DFT results

With HSE06, we obtain for Be2Cd3STe4 (Imm2) a volume of 27.4 Å³ per atom.